First-principles data

Within r2SCAN+SOC, P_S (next to 3 Hf and 3 Sc) in HfSc3C2S2 in P3m1 (1 in 8) is found to have a DOS within ~0.4 eV of EF of 0.214 states/eV per atom.
Ge_C (site 1 of 3) in Zr6C5 in C2/m (1 in 15) was studied in r2SCAN, where its DOS within ~0.4 eV of EF equals 0.268 states/eV per atom.
Within r2SCAN+rVV10, CoRuHfSc in F-43m (remark: doubtful: the cells may be in different spin or electronic states, so their differences needn't come from the stated change) is found to have a DOS within ~0.4 eV of EF of 0.408 states/eV per atom.
Mg_Mn in AlCo4Mn2Ge in R-3m (1 in 8) was studied in r2SCAN, where its DOS within ~0.4 eV of EF equals 0.578 states/eV per atom, its electron spin polarization in an energy window around EF equals 29.44 %, its total spin magnetic moment of the cell equals 32.01 μB and its maximum spin magnetic moment on a single atom equals 3.107 μB.
Within HSE06, In2NiIrMg4 in P-6m2 is found to have a DOS within ~0.4 eV of EF of 0.399 states/eV per atom.
Within HSE06, Ir_Si in tantalum disilicide in P3112 (1 in 18) is found to have a DOS within ~0.4 eV of EF of 0.285 states/eV per atom.
Within PBEsol, a neutral S interstitial in Y6As5S in C2/m (36-atom cell) is found to have a DOS within ~0.4 eV of EF of 0.179 states/eV per atom.
Within r2SCAN+SOC, a neutral Pt-on-Ga antisite in CaPtGa in P-6m2 (36-atom cell) is found to have a DOS within ~0.4 eV of EF of 0.498 states/eV per atom.
Within r2SCAN, Zn_Cu in Al8Cu3Ru in Pm-3m (1 in 6) is found to have a DOS within ~0.4 eV of EF of 0.389 states/eV per atom.
Neutral Ni_Co (next to 11 Co and 1 Ni) in NiCo8 in I4/mmm (27-atom cell) was studied in HSE06 (remark: doubtful: the cells may be in different spin or electronic states, so their differences needn't come from the stated change), where its DOS within ~0.4 eV of EF equals 0.255 states/eV per atom, its electron spin polarization in an energy window around EF equals -40.88 %, its total spin magnetic moment of the cell equals 47.8 μB and its maximum spin magnetic moment on a single atom equals 2.077 μB.
Al3Ga2N4P in R3m was studied in mBEEF, where its DOS within ~0.4 eV of EF equals 0.051 states/eV per atom.
Within r2SCAN, NiRhMg4 in P4/mmm is found to have a DOS within ~0.4 eV of EF of 0.388 states/eV per atom.
Within HSE06, Na_Ca (site 2 of 3) in Ag3MgCa2 in P-3m1 (1 in 12) is found to have a DOS within ~0.4 eV of EF of 0.432 states/eV per atom.
Within r2SCAN, Sc5HfCu4 in P4/mmm is found to have a DOS within ~0.4 eV of EF of 0.842 states/eV per atom.
AuPd5As in P4/mmm was studied in HSE06, where its DOS within ~0.4 eV of EF equals 0.350 states/eV per atom.
Neutral V_Se (site 3 of 4) in TaHf2Se4Te2 in P3m1 (36-atom cell) was studied in r2SCAN+D3(BJ), where its DOS within ~0.4 eV of EF equals 0.388 states/eV per atom.
Within HSE06, neutral V_Ti (next to 1 Al, 1 Nb, 8 Ru and 4 Ti) in AlRu6Nb2Ti3 in Pmm2 (24-atom cell) (remark: doubtful: the average over energy may be far from the value at the Fermi level itself, and can even change the other way) is found to have a DOS within ~0.4 eV of EF of 0.234 states/eV per atom.
Within rSCAN, TiSiGe in Pm (remark: doubtful: the average over energy may be far from the value at the Fermi level itself, and can even change the other way) is found to have a DOS within ~0.4 eV of EF of 0.297 states/eV per atom.
Neutral Ga_As (site 4 of 4) in Ga3B5N4As4 in Cm (32-atom cell) was studied in HSE12s, where its DOS within ~0.4 eV of EF equals 0.040 states/eV per atom.
Within v2-sregTM, Ni2InBiO6 in R3 is found to have a DOS within ~0.4 eV of EF of 0.414 states/eV per atom.
AlB2-type ScB2 in P6/mmm was studied in LDA, where its DOS within ~0.4 eV of EF equals 0.294 states/eV per atom.
Within r2SCAN-L, YPd4Sb2 in P42/mnm is found to have a DOS within ~0.4 eV of EF of 0.509 states/eV per atom.
Within N12, Al_Pt in Ni2PtMo in Pnma (1 in 8) is found to have a DOS within ~0.4 eV of EF of 0.827 states/eV per atom.
Neutral Sn_i in Sn4Ni2Pd in R-3m (28-atom cell) was studied in HSE06, where its DOS within ~0.4 eV of EF equals 0.275 states/eV per atom.